First-principles data

| compound | symmetry | case | method | remark | result |
|---|---|---|---|---|---|
| BaCaPt | P4/nmm | (100) surface, 9.4 Å film | optPBE-vdW | - | vacuum work function 2.76 eV |
| Pd2NiTe2 (110) | Ibam | 10.9 Å thick layer | DFT (PBEsol) | - | surface energy σ 0.93 J m-2 |
| Y2ScGe2 (100) | P4/mbm | 3.6 Å thick layer | DFT-LDA | - | DOS within ~0.2 eV of E_F 1.767 states/eV per atom |
| Hf2CSb | P63/mmc | neutral Hf-on-Sb antisite, 32-atom cell, from the pure elements | rev-vdW-DF2 | doubtful: it includes the strain energy of another functional's geometry | formation energy E_f 2.33 eV |